Computed values

Crystal; Symmetry; System; Theory; Remark; Result; expt.
K3ScCl6; R-3, rhombohedral; -; MACE-MPA-0 (machine-learned potential); -; min. optical phonon freq. at Γ (imag. as negative) 45.43 cm⁻¹; -
Sr2RuAlO6; Fm-3m, cubic; -; SevenNet-0 (machine-learned potential); not the ground state; min. optical phonon freq. at Γ (imag. as negative) -77.50 cm⁻¹; -
lithium gallium sulfide (LiGaS2); I-42d, tetragonal; on the lattice of LiInS2; PBEsol; -; "min. optical phonon freq. at Γ (imag. as negative) 117.6 cm⁻¹; ⟨ε∞⟩ 4.981; mean long-wavelength refractive index 2.232; Δn (ne − no) 0.144"; -
MgY2F8; C2/m, monoclinic; +3% uniaxial strain along [010], other dimensions held; PBEsol; -; "min. optical phonon freq. at Γ (imag. as negative) 108.2 cm⁻¹; ⟨ε∞⟩ 2.368; mean long-wavelength refractive index 1.539"; -
RbMgSbBr6; P312; -; PBEsol; -; "min. optical phonon freq. at Γ (imag. as negative) 24.88 cm⁻¹; ⟨ε∞⟩ 3.549; mean long-wavelength refractive index 1.884; Δn (ne − no) -0.224"; -
B4PAsSb2; R3m, rhombohedral; -1% uniaxial strain along [11-20]; r2SCAN; -; min. optical phonon freq. at Γ (imag. as negative) 82.43 cm⁻¹; -
La2W4SiGe3C2; I4mm, tetragonal; +1.6% uniaxial strain along [110], other dimensions held; PBEsol; -; min. optical phonon freq. at Γ (imag. as negative) 71.80 cm⁻¹; -
TiMoC; Cm; -; PET-OMAD-S (machine-learned potential); -; min. optical phonon freq. at Γ (imag. as negative) 140.7 cm⁻¹; -
CsLiS2; Imm2; -; SevenNet-0 (machine-learned potential); -; min. optical phonon freq. at Γ (imag. as negative) 57.99 cm⁻¹; -
Ta4GeSn3; Cm; -; PBEsol; -; min. optical phonon freq. at Γ (imag. as negative) 55.91 cm⁻¹; -
SrMgC2O6; R-3; -2% biaxial strain in the (0001) plane; r2SCAN; -; "min. optical phonon freq. at Γ (imag. as negative) 98.39 cm⁻¹; ⟨ε∞⟩ 2.619; mean long-wavelength refractive index 1.618; Δn (ne − no) -0.154"; -
Ge3Si11; R3m; +0.8% uniaxial strain along [1-100]; PET-OMat-S (machine-learned potential); -; min. optical phonon freq. at Γ (imag. as negative) 53.06 cm⁻¹; -
Ba6HfO8; Fm-3m, cubic; -; SevenNet-0 (machine-learned potential); -; min. optical phonon freq. at Γ (imag. as negative) 44.11 cm⁻¹; -
HfZrSnC; P-3m1; -; HSE06; -; min. optical phonon freq. at Γ (imag. as negative) 61.56 cm⁻¹; -
ZrGaAl2; I4/mmm; at 5 GPa; PBEsol; -; min. optical phonon freq. at Γ (imag. as negative) 84.25 cm⁻¹; -
TaCr2N; Cmmm, orthorhombic; -; PBEsol; -; min. optical phonon freq. at Γ (imag. as negative) 152.5 cm⁻¹; -
Hf2MoAu; P4/mmm; -; PET-MAD-S 1.6 (machine-learned potential); -; min. optical phonon freq. at Γ (imag. as negative) 83.84 cm⁻¹; -
CaAg2S2; P-3m1, trigonal; -; PET-OMAD-S+D3(BJ) (machine-learned potential); -; min. optical phonon freq. at Γ (imag. as negative) 84.68 cm⁻¹; -
Cu4AgIn; Cmmm, orthorhombic; -; r2SCAN; -; min. optical phonon freq. at Γ (imag. as negative) -25.58 cm⁻¹; -
SrCa2As2; P-3m1, trigonal; -; r2SCAN; -; "min. optical phonon freq. at Γ (imag. as negative) 97.98 cm⁻¹; lattice thermal conductivity at 300 K, averaged over x, y and z 3.399 W/m·K; κL perpendicular to c at 300 K 3.316 W/m·K; phonon thermal conductivity along the c-axis at 300 K 3.566 W/m·K; direction-averaged lattice contribution to the thermal conductivity at 300 K with every element isotopically pure 3.416 W/m·K"; -
ZrNbSn; I4/mmm; +2% biaxial strain in the (110) plane; r2SCAN; -; min. optical phonon freq. at Γ (imag. as negative) 83.80 cm⁻¹; -
elpasolite caesium silver bismuth chloride; -; -2.4% biaxial strain in the (001) plane; r2SCAN+D3(BJ)-ATM; -; "min. optical phonon freq. at Γ (imag. as negative) -37.38 cm⁻¹; ⟨ε∞⟩ 3.924; mean long-wavelength refractive index 1.981; Δn (ne − no) -0.054"; -
Ra2ZnSeO6; Fm-3m; on the lattice of Ra2ZnTeO6; HSE06; -; min. optical phonon freq. at Γ (imag. as negative) -95.96 cm⁻¹; -
CoC2N2S2; C2/m, monoclinic; at 0.5 GPa; rVV10; doubtful; min. optical phonon freq. at Γ (imag. as negative) 59.63 cm⁻¹; -
TiCoIrSn; I-4m2; -; HISS; -; min. optical phonon freq. at Γ (imag. as negative) 147.0 cm⁻¹; -
LaTlO3; P6_3/mmc, hexagonal; -; PBEsol; -; "min. optical phonon freq. at Γ (imag. as negative) -71.36 cm⁻¹; ⟨ε∞⟩ 5.449; mean long-wavelength refractive index 2.334; Δn (ne − no) -0.011"; -
CaAg2Te2; P-3m1; -; PET-OMat-S (machine-learned potential); -; min. optical phonon freq. at Γ (imag. as negative) 34.85 cm⁻¹; -
Ga6AlSb7; I-4m2; -; r2SCAN; -; "min. optical phonon freq. at Γ (imag. as negative) 37.65 cm⁻¹; lattice thermal conductivity at 300 K, averaged over x, y and z 29.59 W/m·K; κL perpendicular to c at 300 K 33.41 W/m·K; direction-averaged lattice contribution to the thermal conductivity at 300 K with every element isotopically pure 30.19 W/m·K"; -
CaRuSi2; P4/mmm, tetragonal; -; SOGGA11; -; min. optical phonon freq. at Γ (imag. as negative) 42.60 cm⁻¹; -
wurtzite cadmium(II) selenide; P6_3mc, hexagonal; +2.25% shear strain between [1-100] and [0001]; r2SCAN; -; "min. optical phonon freq. at Γ (imag. as negative) 33.96 cm⁻¹; lattice thermal conductivity at 300 K, averaged over x, y and z 7.378 W/m·K; phonon thermal conductivity along the c-axis at 300 K 7.536 W/m·K; direction-averaged lattice contribution to the thermal conductivity at 300 K with every element isotopically pure 7.548 W/m·K"; "CdSe (hexagonal, P63mc): thermal conductivity 6.9 W/(m K) (single crystal, along c, undoped); unstrained CdSe (hexagonal, P63mc): thermal conductivity 0.09 W/(cm K)"
ordered Sn0.5Ge0.5; P-3m1, trigonal; -; vdW-DF3-opt1; -; min. optical phonon freq. at Γ (imag. as negative) 34.25 cm⁻¹; -
Co2NiAl3; C2/m; -4.5% biaxial strain in the (001) plane, other dimensions held; r2SCAN; -; min. optical phonon freq. at Γ (imag. as negative) 204.3 cm⁻¹; -